PBE predicts that C54 TiSi2 (010) in Fddd (8.2 Å film) has a workfunction of 4.5 eV. As measured, TiSi2 (Fddd) has a work function of 3.95 eV.

PBE predicts that Pb in Fm-3m (remark: doubtful) has a density of states within about 0.4 eV of the Fermi energy of 0.513 states/eV per atom.

PET-OMat-S (machine-learned potential) predicts that Cs2PbCdBr5Cl in P4/mmm has a B_0 of 22 GPa.

PBEsol gives neutral Ge on the Sn site (Ge_Sn) (next to 1 Ge and 3 Sn) in ordered Sn0.25Ge0.625Si0.125 in R3m (32-atom cell, from the pure elements) a formation enthalpy of -0.3 eV.

LDA predicts that Bi replacing Ge (Bi_Ge) in Ge3Hf3N8 in P-6 (1 in 6) (remark: doubtful: it includes the strain energy of another functional's geometry) has a substitution energy E_sub of 3.1 eV.

PBE+D3(BJ) predicts that a 2D slab of TiMo2VTe8 in Pm (2 layers) (remark: doubtful) has a workfunction of 4.8 eV.

PBEsol predicts that zinc blende BP (110) (8.0 Å film) has a calculated band-gap energy of 0.5 eV. When bulk BP (zinc blende, F-43m) is measured, the band gap is 1.97 eV (single crystal, 298 K, indirect, electroluminescence).

r2SCAN+rVV10 predicts that ordered Sc0.8In0.2N (001) in I4/m (6.8 Å film) has a VBM depth below vacuum of 4.1 eV.

PBEsol gives In substituting for Sn (site 2 of 2) in ZnCdSn2O6 in R3 (1 in 8) a unit cell dimension a of 5.418 angstrom, a unit-cell edge length c of 14.35 angstrom, an average bond length at the dopant site (6 nearest neighbors) of 2.173 angstrom and a relative variation of the volume per atom of 0.073 %.

vdW-DF-cx gives a 2D slab of Hf3S5Se in Cm (2 layers) a hole conductivity effective mass (directional harmonic mean) of 0.228 m0.

PBEsol gives rutile SnO2 (110) in P4_2/mnm (13.5 Å film) an electron affinity χ of 6.7 eV. In experiments on SnO2 (P42/mnm), the electron affinity is 5 eV.

PBEsol gives ordered Ta0.5Nb0.5C (100) in C2/m (17.8 Å film) a density of states within about 0.2 eV of the Fermi energy of 0.301 states/eV per atom.

PBEsol gives Ag replacing Mg (Ag_Mg) in orthorhombic MgSiN2 (1 in 8) a substitution energy E_sub of 4.7 eV.

LAK gives GeSi2N4 in P21/m a calculated band-gap energy of 4.6 eV.

BLYP predicts that Ga replacing Ge (Ga_Ge) in GeSi2 in C2/m (8.33% Ga) has a calculated widest DOS gap near the Fermi level E_F of 0.733 eV and a calculated ε(lowest unoccupied) − ε(highest occupied) of 0.000 eV.

mBJ gives Sc4AlGaN6 in Cm a hole conductivity effective mass (directional harmonic mean) of 0.513 m0.

revPBE predicts that a neutral La vacancy (V_La) in LaAu2 in Imma (24-atom cell) has a density of states within about 0.4 eV of the Fermi energy of 0.665 states/eV per atom.

TPSS predicts that a 2D slab of ordered Hf0.5Zr0.5Se0.75S1.25 has an electron affinity χ of 5.2 eV.

r2SCAN predicts that Sn replacing Si (Sn_Si) in WGeSi in Cmcm (1 in 12) (remark: doubtful: it includes the strain energy of another functional's geometry) has a substitution energy E_sub of 1.8 eV.

PBE+U gives the (010) surface of TiGeO4 in Cmmm (9.6 Å film) a VBM depth below vacuum of 7.3 eV.

LDA predicts that the (010) surface of TiTaW2 in Cmm2 (9.0 Å film) has an average nearest-neighbor distance of 2.680 angstrom, a film thickness t from the outermost nuclear positions of 6.763 angstrom and a shortest interatomic distance d_min of 2.655 angstrom.

PBE+D3(BJ) predicts that SbVC2 in R3m has an E_form of 0.8 eV per atom.

PBEsol gives IrCoNiSi6 (100) in Imm2 (3.8 Å film) a workfunction of 4.8 eV.

PET-OMAD-S (machine-learned potential) predicts that a 2D slab of ordered W0.5Mo0.5Se2 has an E_form of -0.5 eV per atom.

r2SCAN gives a neutral Zn vacancy (V_Zn) in ZnSnO3 in R32 (40-atom cell) a total magnetization of the cell of 2 μB and a max. atomic spin moment m_s of 0.243 μB.

PBE predicts that a film with its surfaces parallel to the (001) planes of Mg2ZnO3 (about 9 Å thick ({110} on the underlying cubic axes), with Ca for the outermost Mg) has a VBM depth below vacuum of 2.9 eV.

PBE predicts that YAg2Au2In in Imm2 (remark: doubtful: it includes the strain energy of another functional's geometry) has an energy of mixing ΔE_mix (reference states: YAg4In and YAu4In, both in space group F-43m) of -29.16 meV atom⁻¹.

LDA predicts that CoNiGeSi in Pmm2 (remark: doubtful: it includes the strain energy of another functional's geometry) has an E_form of -0.4 eV per atom.

PBE0@PBE gives HfSiC2 (11-20) in R3m (8.3 Å film) a calculated minimum direct band gap of 2.263 eV.

PBEsol predicts that P replacing As (P_As) in Ga4As3N in P-43m (1 in 12) (remark: doubtful) has a density of states within about 0.4 eV of the Fermi energy of 0.099 states/eV per atom.

rVV10 predicts that a 2D slab of TaWMoS6 in Cm (1 layer) has a density of states within about 0.2 eV of the Fermi energy of 0.331 states/eV per atom.

PBEsol gives the (11-20) surface of Zn4SSe2Te in P3m1 (8.2 Å film) a calculated minimum direct band gap of 1.883 eV.